With r2SCAN+rVV10, we obtain for a substrate-free Hf0.5Zr0.5O2 film with a thickness of 8 cation layers, cut parallel to the (101) plane of the polar Pca21 crystal (c as the polar axis, Hf layers alternating with Zr layers, each surface carrying 1 adsorbed HF per 37 Å²) (remark: not checked against measurements; it may have no barrier to the lower form; only metastable) a percentage change from bulk in the separation of cation layers 1 and 2 (labelled from the positively polarised face) of -16.9 %, a percentage change from bulk in the separation of cation layers 2 and 3 (labelled from the positively polarised face) of 6.8 %, a percentage change from bulk in the separation of cation layers 3 and 4 (labelled from the positively polarised face) of -1.7 %, a percentage change from bulk in the separation of cation layers 4 and 5 (labelled from the positively polarised face) of 2.3 %, a percentage change from bulk in the separation of cation layers 5 and 6 (labelled from the positively polarised face) of 0.8 % and a percentage change from bulk in the separation of cation layers 6 and 7 (labelled from the positively polarised face) of 4.7 %.